- Mg2ZrS3O in Cm: optPBE-vdW average volume per atom 21.5 Å3/atom